First-principles data

Q³ α-cristobalite SiO2(101) surface (4.9 SiOH nm⁻²), band of the antisymmetric deformation of CH3 bonded to O (2 modes per cell) at the reacting site after the step O-H* + Hf(MeCp)2Me(OMe) → O-Hf(MeCp)Me(OMe)* + MeCpH, in-plane cell area of 1.6 nm²
functional: r²SCAN+rVV10
remark: such values missed their lab check in r2SCAN+rVV10; the product may have lower forms
harmonic wavenumber (intensity-weighted mean): 1484 cm-1
harmonic wavenumber with D in place of H: 1070 cm-1